{"compound": "In2ZrI6", "space_group": "P21/c, No. 14", "system": "H at an interstitial site (H_i)", "method": "the study of a defect in HSE06 (on r²SCAN+rVV10's structures)", "donor level below the CBM (HSE06) [eV]": 1.03, "HSE06 defect acceptor level above the VBM [eV]": 0.83, "ionisation energy of the defect's deepest level with respect to the nearer band edge (HSE06) [eV]": 0.83}
{"compound": "700 °C-grown Ge with 10^19.75/cm³ Ga doping", "method": "VASP (PBEsol with hybrid band edges)", "remark": "an upper limit", "log10(compensating charge concentration [cm^-3])": 12}
{"compound": "Li2BaPbS4 (100)", "space_group": "I-42m, No. 121", "method": "r²SCAN+rVV10", "semilocal IP [eV]": 6.60, "EA (semi-local DFT) [eV]": 4.91}
{"compound": "Pd/Pd(100) at 470 K and 0.02 ML/s", "method": "VASP (PBE)", "intralayer diffusion barrier [eV]": 0.737, "log₁₀ of the island density N in cm⁻²": 12.04, "proportion of seed left uncovered after 1 monolayers [%]": 19.2, "atoms incorporated in the seed via site exchange [%]": 0.0}
{"compound": "Rb2LiPS4", "space_group": "P42/nnm, No. 134", "method": "r²SCAN+rVV10", "mass per unit volume [g cm⁻³]": 2.88, "energy above the convex hull of competing phases [meV/atom]": 103, "cohesive energy per atom [eV per atom]": 3.46}
{"compound": "Sr2RuH6", "space_group": "Fm-3m, No. 225", "system": "interstitial H (H_i)", "method": "the study of a defect (r²SCAN, against HSE06's band edges)", "defect formation enthalpy at mid-gap EF under the growth conditions most favourable to the defect [eV]": 1.20}
{"compound": "Pd6P", "space_group": "P4/mmm, No. 123", "method": "r2SCAN meta-GGA", "mass per unit volume [g cm⁻³]": 10.61, "energy above the convex hull of competing phases [meV/atom]": 19, "cohesive energy per atom [eV per atom]": 4.31, "electronic density of states at the Fermi level N(EF) [per eV per atom]": 0.54}
{"compound": "LaZrRe4 (0001)", "space_group": "P-3m1, No. 164", "method": "DFT (PBE)", "surface formation energy [J/m2]": 1.26}
{"compound": "RhPtGa3", "space_group": "P3m1, No. 156", "method": "r2SCAN meta-GGA", "net spin moment [μB/atom]": 0.00}
{"compound": "scheelite-type PbWO4", "space_group": "I41/a, No. 88", "method": "HSE06+D3", "net spin moment [μB/atom]": 0.00}
{"compound": "θ-CuAl2", "space_group": "I4/mcm", "method": "DFT (PBE)", "net spin moment [μB/atom]": 0.00}
{"compound": "LiSi2BO6", "space_group": "C2, No. 5", "system": "neutral Si vacancy (VSi)", "method": "r2SCAN meta-GGA", "change in total cell magnetization due to one vacancy [Bohr magnetons]": 0.00}
{"compound": "TiAuSn", "space_group": "F-43m", "method": "r²SCAN+rVV10", "volume [Å³/atom]": 21.0}
{"compound": "ZrCuSi2", "space_group": "P4/nmm, No. 129", "method": "DFT (PBE)", "mass per unit volume [g cm⁻³]": 5.61, "energy above the convex hull of competing phases [meV/atom]": 17, "cohesive energy per atom [eV per atom]": 5.25, "electronic density of states at the Fermi level N(EF) [per eV per atom]": 0.40}
{"compound": "MgGa2Se4", "space_group": "I-42m, No. 121", "method": "HSE06+D3", "net spin moment [μB/atom]": 0.00}
{"compound": "Pt3CuB", "space_group": "Pm-3m, No. 221", "method": "r2SCAN meta-GGA", "volume [Å³/atom]": 14.0}
{"compound": "Y2BiO2", "space_group": "I4/mmm, No. 139", "method": "r2SCAN meta-GGA", "formation enthalpy [eV per atom]": -2.94}
{"compound": "LaNi2Sb2", "space_group": "P4/nmm, No. 129", "method": "r2SCAN meta-GGA", "theoretical VBM–CBM gap [eV]": 0.00}
{"compound": "ThHfN2 (10-14)", "space_group": "R-3m, No. 166", "method": "r2SCAN meta-GGA", "adsorption energy of intact CH4 (r²SCAN) [eV]": -0.14, "EFS(CH4 dissociation, adjacent fragments, r²SCAN) [eV]": 0.16}
{"compound": "HgZnO2", "space_group": "P63/mmc", "method": "r²SCAN+rVV10", "formation enthalpy [eV per atom]": -1.01}
{"compound": "ZrNBr", "space_group": "Pmmn", "method": "HSE06 hybrid DFT", "theoretical Eg (direct) [eV]": 2.88}
{"compound": "Heusler Fe2TiSi", "method": "Slack's formula on r²SCAN's elastic constants", "lattice thermal conductivity estimated with the Slack equation at room temperature [W m⁻¹ K⁻¹]": 93.6}
{"compound": "alphaII-VO(PO4)", "method": "G₀W₀@r²SCAN", "theoretical Eg^QP (G₀W₀) [eV]": 3.57}
{"compound": "RaZnOSe", "space_group": "Cmcm, No. 63", "method": "HSE06 hybrid DFT", "theoretical VBM–CBM gap [eV]": 2.68}
{"compound": "BaPdGe3", "space_group": "I4mm, No. 107", "method": "r²SCAN+rVV10", "volume [Å³/atom]": 21.5}
{"compound": "CrCl2", "space_group": "C2/m, No. 12", "method": "r²SCAN+rVV10", "theoretical VBM–CBM gap [eV]": 1.16}
{"compound": "TiN on 2.57 nm HfO2 and 0.4 nm SiO2, cap plane with 2 Al and 1 Zr, oxygen plane with 3 vacant, contact plane with 4 vacant", "method": "Tsu-Esaki tunnelling with the PBEsol/HSE06 barrier and PBEsol band mass", "log10 gate leakage [A/cm²]": -13.2}
{"compound": "LaPa3As4", "space_group": "Pm-3m, No. 221", "method": "r2SCAN meta-GGA", "formation enthalpy [eV per atom]": -1.31}
{"compound": "K2SiS3", "space_group": "C2/m, No. 12", "method": "r²SCAN+rVV10", "formation enthalpy [eV per atom]": -1.31}
{"compound": "crystal of CuAlO2 with magnesium doping of 10^20.66 per cm³, thermally annealed at 775 °C following 1100 °C growth at anion share 0.6 and copper share 1 under hydrogen at 10^−4 bar", "method": "Our DFT code (r²SCAN)", "remark": "hydrogen from H2 or its compound with the anion, whichever gives it the lower chemical potential; in holes, at the solubility limit", "log10 of the maximum achievable doping in cm⁻³": 20.66}
{"compound": "Rh3In3Ge4", "space_group": "Im-3m, No. 229", "method": "r2SCAN meta-GGA", "net spin moment [μB/atom]": 0.00}
{"compound": "KNa2", "space_group": "P63/mmc", "system": "(10-10) surface", "method": "PET-MAD (on structures that it relaxed, not DFT)", "MLIP activation barrier Ea for NH3 dissociation from the gas phase at MLIP-optimized geometries [eV]": 1.15, "dissociation barrier of adsorbed NH3 (MLIP, on MLIP-relaxed structures) [eV]": 1.58}